LAK on r2SCAN geometries run on amorphous ternary oxide containing indium and zinc in a mole ratio of 2 to 1, In atom (bonded to 4 O; 2.49 Å from the defect) at an O vacancy holding one H (charge +1; as H on metal; the missing O was bonded to 3 In and 1 Zn; nearest metals In at 2.1 Å, Zn at 2.4 Å, In at 2.6 Å, In at 2.7 Å and In at 3.0 Å) (remark: such values missed their lab check, which had only other elements; a learned potential made the glass; includes a lasting rearrangement of the glass) finished: quadrupole coupling C_Q of ¹¹⁵In = -327 MHz
r2SCAN run on In2O3 in the amorphous state, In atom (bonded to 5 O; to 6 O without the defect; 2.46 Å from the defect) at an O vacancy (charge 0; the missing O was bonded to 4 In; nearest metals In at 2.0 Å, In at 2.2 Å, In at 2.5 Å, In at 2.5 Å and In at 3.4 Å) (remark: such values missed their lab check, which had only other elements; a learned potential made the glass; it may ionize in a larger cell) finished: quadrupole coupling C_Q of ¹¹⁵In = 206 MHz, field-gradient asymmetry η = 0.60
r2SCAN with semicore states run on amorphous ternary oxide containing indium and gallium in a mole ratio of 2 to 1, In atom (bonded to 5 O at 2.10 to 2.17 Å), no defects, quench #4 (remark: such values missed their lab check, which had only other elements; a learned potential made the glass; the sign means little, as η is near 1) finished: quadrupole coupling C_Q of ¹¹⁵In = 217 MHz
r2SCAN with semicore states run on a-In–Ga–Zn–O with cation ratio In:Ga:Zn = 3:2:1, In atom (bonded to 6 O at 2.13 to 2.42 Å), no defects, quench #6 (remark: such values missed their lab check, which had only other elements; a learned potential made the glass) finished: quadrupole coupling C_Q of ¹¹⁵In = -114 MHz
LAK on r2SCAN geometries run on amorphous ternary oxide containing indium and gallium in a mole ratio of 3 to 1, In atom (bonded to 5 O at 2.07 to 2.18 Å), no defects, quench #8 (remark: such values missed their lab check, which had only other elements; a learned potential made the glass) finished: quadrupole coupling C_Q of ¹¹⁵In = -185 MHz
r2SCAN run on amorphous ternary oxide containing indium and zinc in a mole ratio of 5 to 1, In atom (bonded to 7 O; 3.60 Å from the defect) at an O vacancy (charge 0; the missing O was bonded to 1 In and 2 Zn; nearest metals Zn at 1.6 Å, Zn at 1.6 Å, In at 1.8 Å, In at 3.1 Å and In at 3.6 Å) (remark: such values missed their lab check, which had only other elements; a learned potential made the glass) finished: quadrupole coupling C_Q of ¹¹⁵In = -259 MHz, field-gradient asymmetry η = 0.29
HSE06 on r2SCAN geometries run on amorphous In-Zn oxide (In:Zn = 1:3), In atom (bonded to 6 O; 3.94 Å from the defect) at an O vacancy (charge +2; the missing O was bonded to 1 In and 4 Zn; nearest metals Zn at 2.0 Å, Zn at 2.1 Å, Zn at 2.3 Å, In at 2.4 Å and Zn at 3.0 Å) (remark: such values missed their lab check, which had only other elements; a learned potential made the glass; includes a lasting rearrangement of the glass) finished: quadrupole coupling C_Q of ¹¹⁵In = 106 MHz
LAK on r2SCAN geometries run on a-In–Ga–Zn–O with cation ratio In:Ga:Zn = 10:1:1, In atom (bonded to 5 O; 3.53 Å from the defect) at an O vacancy (charge 0; the missing O was bonded to 2 In and 1 Ga; nearest metals Ga at 1.5 Å, In at 1.6 Å, In at 2.3 Å, In at 3.2 Å and In at 3.5 Å) (remark: such values missed their lab check, which had only other elements; a learned potential made the glass) finished: quadrupole coupling C_Q of ¹¹⁵In = -216 MHz
LAK on r2SCAN geometries run on a-In–Ga–Zn–O with cation ratio In:Ga:Zn = 2:1:2, In atom (neighbours O at 2.07, 2.16, 2.21 and 2.52 Å; H at 1.76 Å; nearest metal Ga at 3.08 Å; 1.76 Å from the defect) at an O vacancy holding one H (charge +1; as H on metal; the missing O was bonded to 2 In and 1 Zn; nearest metals In at 2.1 Å, Zn at 2.5 Å, Zn at 2.6 Å, In at 2.7 Å and Zn at 3.2 Å) (remark: such values missed their lab check, which had only other elements; a learned potential made the glass) finished: quadrupole coupling C_Q of ¹¹⁵In = -383 MHz, field-gradient asymmetry η = 0.16
LAK on r2SCAN geometries run on a-In–Ga–Zn–O with cation ratio In:Ga:Zn = 2:3:1, In atom (with a share of the trapped electrons; neighbours O at 2.12, 2.14, 2.16 and 2.42 Å; nearest metal Ga at 2.80 Å; 2.63 Å from the defect) at interstitial H (charge -1; as a hydroxyl; nearest metals Zn at 2.4 Å, Zn at 2.5 Å, In at 2.6 Å, Ga at 2.9 Å and Ga at 3.3 Å) (remark: such values missed their lab check, which had only other elements; a learned potential made the glass; metals trap two of the electrons, and in HSE06 such forms are almost never as stable as charge +1; includes a lasting rearrangement of the glass) finished: quadrupole coupling C_Q of ¹¹⁵In = -163 MHz, field-gradient asymmetry η = 0.23
r2SCAN with semicore states run on amorphous In-Ga-Zn oxide (In:Ga:Zn = 3:1:1), In atom (bonded to 5 O at 2.06 to 2.17 Å), defect-free, quenched sample 5 (remark: such values missed their lab check, which had only other elements; a learned potential made the glass; the sign means little, as η is near 1) finished: quadrupole coupling C_Q of ¹¹⁵In = -206 MHz
r2SCAN run on amorphous ternary oxide containing indium and gallium in a mole ratio of 1 to 2, In atom (bonded to 5 O and 1 H; to 5 O without the defect; 2.45 Å from the defect) at interstitial H (charge -1; as H on metal; nearest metals Ga at 1.7 Å, In at 1.9 Å, In at 2.4 Å, Ga at 2.9 Å and Ga at 3.4 Å) (remark: such values missed their lab check, which had only other elements; a learned potential made the glass; usually not the lowest form at this charge) finished: quadrupole coupling C_Q of ¹¹⁵In = -190 MHz, field-gradient asymmetry η = 0.41